* monoclinic Ba₂CN₂Cl₂ in #12: PBEsol (remark: without LO-TO splitting) top optical phonon 2018 cm-1
* ZnInAlSe3Te in P1: PET-OMAD-S (machine-learned potential) (remark: without LO-TO splitting) top optical phonon 347 cm-1
* trigonal Cd₃Hg₂Zn₃S₈ in #156, at 3 GPa: Stillinger-Weber (force field) (remark: without LO-TO splitting) top optical phonon 471 cm-1
* monoclinic BaAs₂Bi in #12: r²SCAN (remark: without LO-TO splitting) top optical phonon 230 cm-1
* trigonal TlSiO₃ in #162: PBEsol (remark: without LO-TO splitting) top optical phonon 773 cm-1
* triclinic ZrTaW₈ in #2: PBEsol (remark: without LO-TO splitting) top optical phonon 275 cm-1
* hexagonal Ba₃As₂Bi in #189: PBEsol (remark: without LO-TO splitting) top optical phonon 185 cm-1
* Be2SnSiAs4 in I-4, -1.6% biaxial strain in the (110) plane: HSE06 (remark: without LO-TO splitting) top optical phonon 585 cm-1
* monoclinic Sn₂Ge₂SSe₃ in #6: rVV10 (remark: without LO-TO splitting) top optical phonon 231 cm-1
* orthorhombic YLaSi₂ in #26: MACE-MPA-0 (machine-learned potential) (remark: without LO-TO splitting) top optical phonon 270 cm-1
* AlNbO4 in I41md, +2.25% shear strain between [001] and [100]: MACE-MPA-0 (machine-learned potential) (remark: without LO-TO splitting) top optical phonon 809 cm-1
* orthorhombic In₃AlPAs₃ in #25, at 2 GPa: PBEsol (remark: without LO-TO splitting) top optical phonon 398 cm-1
* monoclinic SnSi₇ in #8: GFN1-xTB (tight binding) (remark: without LO-TO splitting) top optical phonon 469 cm-1
* monoclinic Cd₄Hg₂Se₂TeS₃ in #5: PET-MAD-S 1.6 (machine-learned potential) (remark: without LO-TO splitting) top optical phonon 262 cm-1
* rhombohedral In₄GaAs₃Sb₂ in #160, at 6 GPa: PET-OMat-S (machine-learned potential) (remark: without LO-TO splitting) top optical phonon 234 cm-1
* trigonal Hf₃PtSe₈ in #164, (0001)-plane biaxial strain: +1.6%: HSE06+D3(BJ) (remark: without LO-TO splitting) top optical phonon 246 cm-1
* tetragonal NaAlSe₂ in #140: PBEsol (remark: without LO-TO splitting) top optical phonon 399 cm-1
* trigonal Sr₃SSe₂ in #164: HISS (remark: without LO-TO splitting) top optical phonon 240 cm-1
* trigonal KLiZrF₆ in #149: HSE06 (remark: without LO-TO splitting) top optical phonon 581 cm-1
* trigonal HgZn₄Te₅ in #156: PBEsol (remark: without LO-TO splitting) top optical phonon 199 cm-1
* tetragonal Ca₂HFCl₂ in #115: PBEsol (remark: without LO-TO splitting) top optical phonon 943 cm-1
* cubic NbPtNi₄ in #216: HSE06 (remark: without LO-TO splitting) top optical phonon 418 cm-1
* Bi2GeO5 in Cmc21: r²SCAN (remark: without LO-TO splitting) top optical phonon 855 cm-1
* trigonal InGaSe₂ in #156, at 2 GPa: PET-MAD-S 1.6+D3(BJ) (machine-learned potential) (remark: without LO-TO splitting) top optical phonon 277 cm-1